| Formula | Symmetry | Functional | Result | experiment |
|---|---|---|---|---|
| MnCuO4 | Cmcm | r²SCAN | cell volume per atom 11.4 Å³/atom | - |
| MoBeO4 | C222_1 | r2SCAN+U | volumetric mass density 2.43 g/cm^3; E_compound − E_competing phases 16 meV atom⁻¹ | - |
| AlFe3O6 | R3m | r²SCAN | volumetric mass density 4.69 g/cm^3; cohesive energy (E_coh) 5.47 eV atom⁻¹ | - |
| CrAg2O4 | Fddd | PBE | E_f -1.07 eV atom⁻¹ | CrAg2O4 (orthorhombic, Pnma): formation enthalpy = -1.084 eV/atom (298.15 K) |
| Hf3Te2S4 | P-3m1 | r2SCAN+rVV10 | E_f -1.49 eV atom⁻¹ | - |
| IrRu3Mg2Si2 | P-4m2 | r²SCAN | E_f -0.46 eV atom⁻¹ | - |
| ZrUN2 | R-3m | r²SCAN | −ΔE_rxn with H2O(s) 1.94 eV per molecule | - |
| Be3P2 | Ia-3 | diffusion Monte Carlo on cohesion (with LDA's fixed nodes) | E_coh (DMC) 3.62 eV atom⁻¹ | - |